Calculations on substitutional N_O defect at the (010) 180° domain wall of Pca2_1 Hf0.5Zr0.5O2 (with the tetragonal pattern kept and the polar layers in register, cations ordered in planes that alternate along c, at -1% biaxial strain across the polar axis, charge -1, defect at (0.25, 0.75, 0.25) of the non-polar parent's cell, 3-fold O site, one defect per 53 Å² of wall) with r2SCAN on r2SCAN+rVV10 geometries (remark: not checked against measurements; uncorrected for its images' field, which can attract the wall) yield a size of its energy difference between the two domains of 0.034 eV.
With r2SCAN+rVV10, we obtain for substitutional Ce_Hf defect at the (010) 180° domain wall of Pca2_1 Hf0.5Zr0.5O2 (tetragonal distortion pattern retained, polar layers in registry, alternating (001) cation planes, q = 0, defect at fractional coordinates (0, 0, 0) of the nonpolar parent, 53 Å² of wall per defect) (remark: not checked against measurements) a size of its energy difference between the two domains of 0.000 eV.
Calculations on substitutional Y_Hf defect at the (010) 180° domain wall of Pca2_1 HfO2 (tetragonal pattern kept, polar layers in register, -2% biaxial strain across the polar axis, charge -1, defect at (0, 0, 0) of the non-polar parent cell, one defect per 52 Å² of wall) with r2SCAN on r2SCAN+rVV10 geometries (remark: not checked against measurements; uncorrected for its images' field, which can attract the wall) yield a size of its energy difference between the two domains of 0.001 eV.